(101) surface of α-cristobalite SiO2 with 4.9 Q³ silanols/nm², band of the Si-O stretch of OH bonded to Mo and Si (mixed with the bend of OH bonded to Si; motion of the slab's own bonds; 2 modes per cell) at the reacting site after the step Mo(CO)6 → Mo(CO)5* + CO, 1.6 nm² cell / r2SCAN+rVV10 (remark: the product may have lower forms) / mean internuclear distance r of the bonds taking part in the stretch: 1.651 Å / k∥ (Cartesian, interatomic, along the bond): 22.3 eV/Å² / band composition (share of the assigned motion): 45 %
β-Si3N4(10-10) with 4.5 NH2 and 4.5 NH per nm², band of the antisymmetric N-H stretch of hydrogen-bonded NH2 bonded to Si (6 modes per cell) at the reacting site before the step N-H* + HfCl4 → N-HfCl3* + HCl, 1.3 nm² cell / r2SCAN+rVV10 / mean internuclear distance r of the bonds taking part in the stretch: 1.015 Å / k∥ (Cartesian, interatomic, along the bond): 40.3 eV/Å²
amorphous HfO2 surface carrying 6.7 × 10¹⁴ OH/cm², band of the O-H stretch of weakly hydrogen-bonded OH bonded to two Hf (the lower in wavenumber of 2 such; one mode per cell) at the reacting site before the step O-H* + O-HfCl3* → (O)2HfCl2* + HCl (earlier: HfCl4 binds at O-H and loses Cl as HCl), 1.2 nm² cell / r2SCAN+rVV10 (remark: one small patch, and a learned potential made the glass) / mean internuclear distance r of the bonds taking part in the stretch: 0.968 Å / k∥ (Cartesian, interatomic, along the bond): 46.4 eV/Å² / H···Cl hydrogen-bond length: 2.56 Å